ωB97M-V/SMD//B3LYP-D4 with no outer waters predicts that aqueous-phase [Zr(C2H3O2)(OH)2(H2O)5]+ (dodecahedral, singlet, ligand bound by 1 carboxyl O; ligand, in any protonation state: acetate) has a HOMO energy of -10.530 eV, a lowest unoccupied molecular orbital (LUMO) energy (state may be diffuse) of 0.499 eV, a continuum solvation energy of -374.2 kJ mol⁻¹ and a dipole moment (origin at the center of mass) of 10.33 D.

ωB97M-V/SMD//B3LYP-D4 with no outer waters gives [Mn(C5H7O2)(OH)(H2O)2] dissolved in water (distorted trigonal bipyramidal, sextet, ligand bound by 2 carbonyl O; ligand, in any protonation state: acetylacetonate) a HOMO energy of -8.344 eV, a lowest unoccupied molecular orbital (LUMO) energy (state may be diffuse) of 0.665 eV, a continuum solvation energy of -115.0 kJ mol⁻¹ and an electric dipole moment of 6.13 D.